* F-covered GaAs(110) at a coverage of 4.4 F atoms/nm², starting from the clean surface, reaction HF(g) → F(surface) + 1/2 H2(g), surface unit cell of 1.35 nm²: rev-vdW-DF2//r2SCAN+rVV10 (remark: r2SCAN+rVV10 missed its lab check on metals; a rebuilt layer, which a real surface needn't reach) average ΔE of reaction over the coverage range from zero to the present coverage -0.62 eV